N12-SX predicts that a free-standing 2D crystal of Ge2PtSe2Te2 has a computed widest gap in the density of states around EF of 1.399 eV and a computed energy gap between occupied and unoccupied states of 1.399 eV.